Calculated properties

1. freestanding ZrO2 membrane with (101) faces and 6 cation layers, derived from the tetragonal P42/nmc polymorph, indexed on a 3.6 × 3.6 × 5.2 Å cell, bare, doped with 1 Y for Zr and 1 interstitial H per 45 Å² cell, dopants in the middle layers: r2SCAN on r2SCAN+rVV10 geometries (remark: not checked against measurements; the doped film is only metastable) incorporation energy of Y from bixbyite Y2O3 and H2O, with monoclinic ZrO2 as by-product 0.159 eV per Y, abs. change in face-to-face E_vac offset (doped vs. undoped) 0.32 eV